Calculated properties

Calculations on a polar o-phase (Pca21) ZrO2 (011) film with 8 layers of metal ions and vacuum on both sides (polar axis c, bare) with r2SCAN+rVV10 (remark: not checked against measurements; it may have no barrier to the lower form; only metastable) yield a mean bond length in cation layer 7 (counted from the polarization's positive face) of 2.130 Å and a mean bond length in cation layer 8 (counted from the polarization's positive face) of 2.090 Å.

With r2SCAN+rVV10, we obtain for the reaction Ni* + F* + Si(CH3)3(OCH3)(g) → Ni(OCH3)* + SiF(CH3)3(g) at a top Ni atom (originally bonded to 5 F) on (110) facet of NiF2 (1.20 nm² cell) (remark: not checked against measurements) a reaction energy of the ligand's uptake of -0.62 eV.

Calculations on N2H4(ads) on CO-precovered Mo(321) with a CO areal density of 9.0 × 10^14 cm⁻² (1.11 nm² cell) with RPBE//rev-vdW-DF2 (remark: the same calculation in rev-vdW-DF2 missed its lab check on clean surfaces; the layer rearranges into a lower form than its reference; the layer has a lower arrangement that the search missed; the search may have missed a lower arrangement of the layer) yield an adsorption energy (negative if bound) of -1.26 eV.

With r2SCAN, we obtain for Si at the Σ27(115)[1-10] STGB in fcc Cu (substituting for Cu 1.4 Å from the boundary plane, one solute atom per 1.00 nm²) (remark: this method missed its lab check) a segregation energy from a substitutional site in bulk Cu (negative if bound) of -0.09 eV.

Calculations on I at the Sb position in Al2 As1 Sb1 (P-4m2) (an ordered alloy) with r2SCAN+rVV10 yield a unpaired electrons (charge +2) of 0.0, a unpaired electrons (charge +1) of 1, a unpaired electrons (charge 0) of 0.0 and a local moment on the I atom (charge +1, in its PAW sphere) of 0.00 μB.

With optB88-vdW//rev-vdW-DF2, we obtain for the Ir(acac)(CO)2 adsorbate on iridium (211) with an H precoverage of 5.5 per nm² (1.82 nm² cell, acac: acetylacetonate) (remark: the same calculation in rev-vdW-DF2 missed its lab check on clean surfaces; an adsorbed state may be short-lived) an adsorption energy (negative if bound) of -2.71 eV and a change in adsorption energy from the clean surface (positive if weaker) of 1.53 eV.

Calculations on an O atom (bonded to 2 Ga and 1 Zn; 3.02 Å from the defect) at an O vacancy (charge 0; the missing O was bonded to 3 Ga; nearest metals Ga at 1.5 Å, Ga at 1.5 Å, Ga at 2.4 Å, Ga at 2.9 Å and Ga at 3.3 Å) in amorphous Ga-Zn oxide (Ga:Zn = 5:1) with LAK on r2SCAN geometries (remark: such values missed their lab check; a learned potential made the glass) yield a quadrupole coupling C_Q of ¹⁷O of 6.01 MHz.

With ωB97M-V//r2SCAN+rVV10 with a CCSD(T) cluster correction, we obtain for the reaction O-Cu(acac)* + H2O → O-Cu(OH)* + Hacac (co-reactant's ligand exchange; following O-H* + Cu(acac)2 → O-Cu(acac)* + Hacac; the grafted Cu is bonded to one O of the surface) on α-cristobalite SiO2(101) with single silanols (one OH per surface Si) at 4.9 per nm² (1.63 nm² cell) (remark: not checked against measurements) an adsorption energy before reaction (negative if bound) of -1.00 eV and a reaction energy (from the separated reactants to the adsorbed products, before desorption) of 0.21 eV.

Calculations on the complex formed by Be at the In position and Se at the P position in indium phosphide (in its lowest form at each charge) with DD-r2SCAN yield a relaxation volume (charge 0) of -17.0 Å³, a slope of the formation energy with tensile biaxial strain in the (001) plane (charge 0) of 69 meV/%, a slope of the formation energy with tensile strain under uniaxial stress along [110] (charge 0, minimum over orientations) of 28 meV/% and a slope of the formation energy with tensile strain under uniaxial stress along [110] (charge 0, maximum over orientations) of 40 meV/%.

Calculations on an ordered monolayer of the sulfonic acid C8H18O3S (R-SO3H → RSO3* + ½ H2, R = octyl) on Rh(111) (clean surface) (4.02 molecules per nm², 1 per cell) with rev-vdW-DF2 (remark: this kind of calculation missed its lab check; such tilts were far too large) yield a tilt of the tails from the surface normal of 44 degrees.

With r2SCAN, we obtain for an O atom (bonded to 4 In; 3.24 Å from the defect) at an O vacancy holding one H (charge -1; as H on metal; the missing O was bonded to 3 In and 1 Ga; nearest metals Ga at 1.7 Å, In at 1.9 Å, In at 2.4 Å, In at 2.5 Å and In at 3.6 Å) in amorphous In-Ga oxide (In:Ga = 3:1) (remark: not checked against measurements; a learned potential made the glass; it may ionize in a larger cell; metals trap two of the electrons, and in HSE06 such forms are almost never as stable as charge +1; without the cell's charged background, about 0.2 eV higher per unit of positive charge; with the core hole its sign may differ) an initial-state O 1s binding-energy shift (relative to its element's mean in the defect-free film) of -0.10 eV and an initial-state O 1s binding-energy shift (relative to the same atom without the defect) of -0.07 eV.

Calculations on 6-layer MoS2 stacked AbA BcB CaC BcB AbA BcB from bottom to top (sites lettered from the bottom, anions in capitals) with optB86b-vdW (remark: not checked against measurements) yield a mean electrostatic potential at layer 2's atoms minus layer 1's (from the bottom) of -50.2 mV, a mean electrostatic potential at layer 3's atoms minus layer 2's (from the bottom) of -57.7 mV, a mean electrostatic potential at layer 4's atoms minus layer 3's (from the bottom) of 57.8 mV, a mean electrostatic potential at layer 5's atoms minus layer 4's (from the bottom) of 58.1 mV and a mean electrostatic potential at layer 6's atoms minus layer 5's (from the bottom) of -65.3 mV.

With HSE06 ΔSCF on r2SCAN+rVV10 geometries, we obtain for an O atom (in Br2HHfO; bonded to H and Hf, and to Hf of the surface) of the adsorbed product of the step O-HfBr3* + H2O → O-HfBr2(OH)* + HBr (earlier: HfBr4 binds at O-H and loses Br as HBr) on monoclinic HfO2(-111) hydroxylated to 2.3 bridged and 2.3 terminal OH groups/nm² (coverage 0.76 per nm²) (remark: not checked against measurements; the product may have lower forms) a core-level O 1s binding-energy shift (relative to O bonded to 2 H in gaseous H2O) of -3.14 eV.

With RPBE on rescaled r2SCAN geometries, we obtain for a F interstitial in C1 N1 Ti2 (I41/amd) (most stable site, F takes a site of N and pushes that atom out, F next to 6 Ti and 2 C and 1 N, one N atom moved from its own site to a site of C, host C displaced off the lattice sites, F taken from F2 gas) (remark: not checked against measurements; the lowest interstitial has a host atom off its site, which may take a high barrier to reach; in the undisturbed crystal it would dissolve less, bind to vacancies much more strongly and perhaps move faster) a solution energy (without zero-point energy) of 1.11 eV and a solution energy (with zero-point energy from r2SCAN) of 1.14 eV.

Calculations on the reaction Hf(CH3O)(MeCp)2(CH3)(NH3)* → Hf(CH3O)(MeCp)2(CH3)(NH2)* + H* on Hf/N-terminated HfN(100) with RPBE//rev-vdW-DF2 (remark: the barrier may be too low, as DFT didn't follow the whole path; the barrier may be far too high, as the path may not begin at the reactant's lowest pose) yield an activation barrier from the adsorbed reactant of 1.16 eV.

With PW6B95-D3(BJ)//ωB97X-D3(BJ), we obtain for the vapor-phase conversion of Rh(CH2CHCH2)(CO) into RhH(CH2CHCH2)Br(CO) via HBr oxidative addition (remark: the same calculation in ωB97M-V missed its lab check on transition metals' reaction enthalpies) a reaction enthalpy at 298 K of -117.7 kJ/mol.